First-principles data

formula; system; theory; Voronoi spin population of the atom [electrons]
Si (silicon); In at a substitutional site complexed with a Fe interstitial, charge 0, spin 3/2, about C2v symmetry, nucleus: Si with 4 Si at 2.35 to 2.36 Å, 5.95 Å from the atom with the most spin, mean of 2 alike; PBEsol on HSE06 geometries; 0.021